Within B2GP-PLYP-D3(BJ)//ωB97X-D3(BJ), the gas-phase dissociative ionization e⁻ + CuCp(py) → CuCp⁺ + pyridine + 2 e⁻ (py: pyridine) (remark: not checked against measurements) is found to have a thermochemical reaction threshold ΔE(0 K) of 9.32 eV.
the gas-phase ion-pair dissociation e⁻ + CoOF → CoO⁺ + F⁻ + e⁻ was studied in CCSD(T)//ωB97X-D3(BJ) (remark: not checked against measurements; some of this molecule's thresholds have a large triples correction), where its thermochemical reaction threshold ΔE(0 K) equals 10.41 eV.
the gas-phase dissociative electron attachment e⁻ + HfCp → Hf + Cp⁻ was studied in ωB97M-V//ωB97X-D3(BJ) (remark: not checked against measurements; an atom's spin-orbit lowering may be too small), where its thermochemical reaction threshold ΔE(0 K) equals 2.42 eV.
the gas-phase dissociative ionization e⁻ + InH2(NMe3) → InH2 + NMe3⁺ + 2 e⁻ was studied in PBE0-D3(BJ)//ωB97X-D3(BJ) (remark: not checked against measurements), where its thermochemical reaction threshold ΔE(0 K) equals 8.31 eV.
dissociative electron ionisation of an isolated TiCl3Br molecule giving neutral TiCl2Br, Cl⁺ and 2 outgoing electrons was studied in CCSD(T)//ωB97X-D3(BJ) (remark: not checked against measurements; some of this molecule's thresholds have a large triples correction), where its thermochemical reaction threshold ΔE(0 K) equals 16.88 eV.
the gas-phase dissociative ionization e⁻ + Ta(NtBu)H3 → Ta(NtBu)H2 + H⁺ + 2 e⁻ was studied in B2GP-PLYP-D3(BJ)//ωB97X-D3(BJ) (remark: not checked against measurements), where its thermochemical reaction threshold ΔE(0 K) equals 16.96 eV.
Within B2GP-PLYP-D3(BJ)//ωB97X-D3(BJ), the reaction MoSF3(g) + e⁻ → MoSF2⁻(g) + F(g) (remark: not checked against measurements) is found to have a thermochemical reaction threshold ΔE(0 K) of 2.64 eV.
Within PBE0-D3(BJ)//ωB97X-D3(BJ), the gas-phase dissociative electron attachment e⁻ + AlFBr → AlF + Br⁻ (remark: not checked against measurements) is found to have a thermochemical reaction threshold ΔE(0 K) of -0.90 eV.